Simulation summary

RPBE//rev-vdW-DF2 gives CH₃CH(CH₃)OH(ads) → CH₃C(CH₃)OH(ads) + H(ads) on the Mo(110) surface (remark: not checked against measurements) an energy change of the surface reaction, each species adsorbed on its own of 0.18 eV. RPBE//r2SCAN+rVV10 predicts that the etch step *RuCl2 + *Cl → RuCl3(g) (the Ru is an adatom, and takes Cl from the terrace) on Ru(0001) + 6.0 Cl nm⁻² (terrace) (1.01 nm² surface cell) (remark: not checked against measurements) has an E(adsorbed product, lowest form found) − E(reactant state) of -0.50 eV.